First-principles data

Mg<sub>2</sub>ZnSi, film, in (010) orientation,, film thickness ~8 Å, plane indexed on the ordered lattice by hybrid DFT (HSE06) → WF 4.11 eV
Ir<sub>8</sub>Ni [I4/mmm], (100) surface, 8.1 Å slab by DFT (PBEsol) → WF 5.03 eV
Ta<sub>4</sub>NiP [P4/mcc], (101) surface, 5.7 Å slab by hybrid DFT (HSE06) → WF 4.14 eV
KNi<sub>2</sub>Sb<sub>2</sub>P<sub>2</sub> [Immm], (100) surface, 15.7 Å slab by DFT (r2SCAN) → WF 3.86 eV
YScAgCu [P4mm], (110) surface, 11.9 Å film by DFT (PBEsol) → WF 3.42 eV
CuGeAsSe [R3m], (11-20) surface, 5.9 Å slab by DFT (r2SCAN) → WF 5.29 eV
TaCo [P63/mmc], (10-10) surface, 4.3 Å film by DFT (r2SCAN) → WF 4.33 eV
Hf3TiP4, (11-20) film, about 7 Å thick, with Sb for the outermost P by DFT (r2SCAN) → WF 4.28 eV